First-principles data

HgO in P3₁21 / GGA-PBE / bulk modulus 18 GPa; vs expt.: HgO (Pnma): bulk modulus 44 GPa
cubic BaTiO₃ in Pm-3m / PW91 / bulk modulus 166 GPa; vs expt.: bulk modulus 200 GPa (cubic perovskite)